DFT results

a-HfO$_{2}$ functionalized with OH at 6.7 groups/nm², O atom (bonded to H and O, and to Hf of the surface; donating an H bond to O) of intact adsorbed H2O2, at a coverage of 0.84/nm²
functional: HSE06 ΔSCF on r²SCAN+rVV10 geometries
remark: its lab check passed, but had no case like this; one small patch, and a learned potential made the glass; less sure, as electrons probably drifted into a level that the hole pulls down
O 1s XPS binding energy referred to the vacuum level of the surface before adsorption and calibrated to a single measured peak: 538.33 eV
ΔBE(O 1s) vs. the substrate peak: 3.98 eV

amorphous SiO2 with 4.1 Si-CH3 per nm², O atom (in a molecule with no bond to the surface; bonded to C; one of 6 alike) of intact adsorbed dicobalt hexacarbonyl tert-butylacetylene, coverage 0.69 per nm²
functional: HSE06 ΔSCF on r²SCAN+rVV10 geometries
remark: its lab check passed, but had no case like this; one small patch, and a learned potential made the glass
O 1s XPS binding energy referred to the vacuum level of the surface before adsorption and calibrated to a single measured peak: 538.57 eV
ΔBE(O 1s) vs. the substrate peak: 1.29 eV

amorphous Al2O3 with 7.2 OH per nm², surface O atom (bonded to 3 Al, and to Hf of the adsorbate; 1.7 Å below the adsorbate-free surface's top heavy atom) beside intact adsorbed HfI4, coverage 0.90 per nm²
functional: r²SCAN ΔSCF on r²SCAN+rVV10 geometries
remark: its lab check passed, but had no case like this; one small patch, and a learned potential made the glass; the surface is metastable, as it has a lower form; a bond of the surface opens
O 1s XPS binding energy referred to the vacuum level of the surface before adsorption and calibrated to a single measured peak: 535.90 eV
ΔBE(O 1s) vs. the substrate peak: -0.13 eV
initial-state term of ΔE$_{B}$(O 1s) relative to the substrate line: 0.25 eV
final-state relaxation term in BE(O 1s) − BE(substrate O 1s): -0.38 eV